Calculated properties

## InGaZnO₄ quenched into the amorphous state at 3 K ps⁻¹, O atom (bonded to 1 Ga and 2 Zn; 3.91 Å from the defect) at an O vacancy (charge +2; the missing O was bonded to 1 In, 1 Ga and 1 Zn; nearest metals Zn at 2.3 Å, Zn at 2.8 Å, Ga at 3.0 Å, Ga at 3.0 Å and In at 3.2 Å)
r²SCAN results
remark: not checked against measurements; a learned potential made the glass; without the cell's charged background, about 0.2 eV higher per unit of positive charge; with the core hole its sign may differ
initial-state O 1s binding-energy shift (relative to its element's mean in the defect-free film): -0.02 eV
initial-state O 1s binding-energy shift (relative to the same atom without the defect): -0.03 eV